Computed values

Q: What does r²SCAN give for Pu₂BiSb [P4/mmm, No. 123]?
A: The theoretical energy gap is 0.00 eV.

Q: What does r²SCAN+D3(BJ) give for a neutral native platinum interstitial (Ptᵢ) in TiSn₂PtS₈ [P2/m, No. 10] (24-atom cell)?
A: The max. displacement of host atoms is 0.524 Å.

Q: What does r²SCAN give for the Ag₂HgGeSe₄(100) surface [I-42m, No. 121] (8.8 Å film)?
A: The E_vac − E_CBM is 5.17 eV.

Task: estimate the LDA result for a substitutional selenium impurity at the tellurium site (Se_Te) in Cu₂NiZnTe₄ [I-42m, No. 121] (1 in 16) (remark: doubtful: it includes the strain energy of another functional's geometry).
Answer: substitutional energy -0.33 eV

Task: estimate the r²SCAN result for hexagonal LaH₃O₃ [P6₃/m, No. 176].
Answer: volume per atom 10.2 Å³ per atom

Q: What does HISS give for the (100) surface of Zr2Rh2Au [P4/mbm] (11.0 Å film) (remark: doubtful: it includes the strain energy of another functional's geometry)?
A: The γ_surf is 1.92 J m-2.

Task: estimate the r²SCAN result for the Ag₅Al(10-10) surface [P-62m, No. 189] (4.3 Å film).
Answer: density of states within about 0.2 eV of the Fermi energy 0.319 states/eV per atom

Task: estimate the r²SCAN+rVV10 result for the Fe₇Ga₃(100) surface [C2/m, No. 12] (12.7 Å film) (remark: doubtful: it includes the strain energy of another functional's geometry).
Answer: γ_surf 2.17 J m-2

Task: estimate the r²SCAN+SOC result for the (110) surface of CsCl-type LaAg [Pm-3m] (10.6 Å film).
Answer: γ_surf 0.80 J m-2

Task: estimate the r²SCAN result for a neutral strontium-on-silver antisite (Sr_Ag) in Ba₂SrAg₂ [P4/mbm, No. 127] (30-atom cell, from the pure elements).
Answer: E_form 1.80 eV

Task: estimate the GGA-PBEsol result for EuIn₂ [Imma, No. 74].
Answer: formation enthalpy -0.53 eV per atom

Task: estimate the GAM result for a neutral tin-on-iron antisite (Sn_Fe) (next to 12 Fe and 2 Sn) in Fe₅Sn [P-3m1, No. 164] (36-atom cell, Sn-rich) (remark: doubtful: it includes the strain energy of another functional's geometry).
Answer: E_form 1.36 eV

Q: What does PET-OMat-S (machine-learned potential) give for Pd3Ni4 [R3m]?
A: The G_Hill is 68.59 GPa, the Hill-averaged Young's modulus is 182.8 GPa, the elastic stiffness c11 is 290.8 GPa, the elastic stiffness c12 is 139.6 GPa, the elastic stiffness c13 is 116.8 GPa and the elastic stiffness c33 is 311.6 GPa.

Task: estimate the r²SCAN result for a substitutional potassium impurity at the cesium site (K_Cs) (next to 1 Cl and 5 I) in Cs₄ClI₃ [Cmmm, No. 65] (1 in 16).
Answer: length of lattice vector a 10.70 Å, b lattice parameter 15.15 Å, c-axis lattice parameter 5.329 Å, mean dopant–neighbour distance over the 6 closest atoms 3.603 Å and lattice volume change on a per-atom basis -1.677 %

Task: estimate the HSE06 result for Pd3AgZn [C2/m].
Answer: density of states within about 0.4 eV of the Fermi energy 0.243 states/eV per atom

Q: What does GGA-PBEsol give for the inverse perovskite Sr₃GeO(001) surface [Pnma, No. 62] (3.5 Å film)?
A: The γ_surf is 0.71 J m-2.

Task: estimate the r²SCAN result for a neutral missing indium atom (v_In) (next to 3 As and 1 Sb) in In₄NAs₂Sb [R3m, No. 160] (32-atom cell).
Answer: mean outward NN displacement Δr around the defect -0.365 Å and max. displacement of host atoms 0.423 Å

Q: What does r²SCAN+rVV10 give for C14 HfMn₂ [P6₃/mmc, No. 194]?
A: The density of states within about 0.4 eV of the Fermi energy is 0.774 states/eV per atom, the spin polarization around the Fermi energy is 26.88 % and the largest local magnetic moment (spin contribution) is 2.397 Bohr magnetons.

Q: What does r²SCAN give for a substitutional arsenic impurity at the selenium site (As_Se) (6-fold site) in CsGaSe₂ [C2, No. 5] (1 in 16)?
A: The net μ_spin per cell is 1 Bohr magnetons and the largest local magnetic moment (spin contribution) is 0.426 Bohr magnetons.

Q: What does GGA-PBEsol give for a neutral H interstitial in Rb2P3 [Fmmm] (30-atom cell)?
A: The net μ_spin per cell is 1 Bohr magnetons and the largest local magnetic moment (spin contribution) is 0.110 Bohr magnetons.

Q: What does r²SCAN give for a neutral missing mercury atom (v_Hg) (site 1 of 4) in Hg₈STe₇ [Fmm2, No. 42] (32-atom cell, from the pure elements)?
A: The E_form is 1.47 eV.

Task: estimate the LDA result for a (010) film of La₆Ag₅Al (about 8 Å thick ({110} on the underlying cubic axes), with Zn for the outermost Ag) (remark: doubtful).
Answer: density of states within about 0.2 eV of the Fermi energy 1.069 states/eV per atom

Task: estimate the vdW-DF3-opt2 result for a (110) film of La₈PtAu₂ (about 10 Å thick (on the ordered crystal's own axes), with Y for the outermost La).
Answer: theoretical energy gap 0.00 eV

Task: estimate the r²SCAN result for Mg3Pb3S4Se2 [C2].
Answer: length of lattice vector a 7.063 Å, b lattice parameter 12.27 Å and c-axis lattice parameter 6.847 Å